First-principles data

superlattice of alternating (001) layers of perovskite CaTiO3 and CaZrO3, alternating blocks of 1 and 1 cation layers, unstressed cell, SG P21 by r2SCAN+rVV10 (remark: not checked against measurements) => mean calcium–ligand distance 2.450 Å, shortest nearest-neighbour bond length at Ca sites 2.291 Å, effective coordination number (ECoN) of Ca 6.9, maximum deviation of calcium from its ideal crystallographic position 0.36 Å, mean titanium–ligand distance 1.954 Å, shortest nearest-neighbour bond length at Ti sites 1.878 Å